Simulation summary

According to r²SCAN, Sb-doped Zn2SnO4 (P4122), 6.25% Sb_Zn, 1.5×10²¹ cm⁻³ (periodic array of neutral dopants, site beside 4 O, at the undoped r2SCAN lattice, site symmetry 2, no spin-orbit coupling) (remark: not checked against measurements) has a centroid of the Sb p resonance in the conduction band relative to E_VBM of 4.79 eV, a bottom of the Sb p level in the conduction band (above the valence band edge) of 4.30 eV, an upper edge of the Sb p states within the conduction band, referred to the VBM of 5.40 eV, a percentage filling of the Sb-p level within the conduction band of 0.0 % and a share on Sb of the Sb p level in the conduction band of 35 %.